DFT results

With HSE06, we obtain for a (100)-oriented CaPdCuGa₂ surface in I4̄m2, No. 119 (slab thickness = 4.2 Å) a DOS near EF (about ±0.2 eV) of 0.452 states/eV per atom.

Calculations on tetradymite-type Bi₂Se₂Te with r2SCAN+rVV10 yield a length of lattice vector a of 4.236 Å and a lattice constant c of 29.80 Å. Experiment gives it a = 4.218, c = 29.24 Å (tetradymite type).

Calculations on a neutral Au monovacancy (site 2 of 2) in AuTlSb in Pna2₁, No. 33 (24-atom supercell, referenced to the pure elements) with r²SCAN yield a formation enthalpy of 0.73 eV.

Calculations on a La-for-Sr substitution (12-fold site) in Sr₃In₁₁ in C2/m, No. 12 (substituted fraction x = 1/6) with r²SCAN yield a DOS near EF (about ±0.4 eV) of 0.351 states/eV per atom.

With HSE06, we obtain for the (11-20) surface of Na2CdSTe in P3m1 (9.1 Å film) an ionization potential of 5.17 eV.

With r2SCAN+rVV10, we obtain for La₂OSe₂ in Cmc2₁, No. 36 a me* of 0.61 m0.

With LDA, we obtain for a (010)-oriented BaSnS₃ surface in Pnma, No. 62 (slab thickness = 7.9 Å) (remark: doubtful: it includes the strain energy of another functional's geometry) an E_surf of 0.67 J/m².

Calculations on a (100)-oriented LaTi₂Rh₂ surface in I4/mmm, No. 139 (slab thickness = 6.4 Å) with HSE06 (remark: doubtful: it includes the strain energy of another functional's geometry) yield an E_surf of 1.67 J/m².